| Formula | Symmetry | Method | Remark | Result |
|---|---|---|---|---|
| monoclinic ThI₂Cl₂ | C2/c | r2SCAN+rVV10 | - | formation energy -2.0 eV/atom |
| monoclinic KSbS₂ | C2/c | r2SCAN+rVV10 | - | volume 29 Å³/atom |
| trigonal Zn₂GdCaGe₂ | P-3m1 | r2SCAN meta-GGA | - | volume 21 Å³/atom |
| MgCr2MoO6 | R3 | r2SCAN+rVV10 | the magnetic order is undecided | magnetic moment 0.0 μB/atom |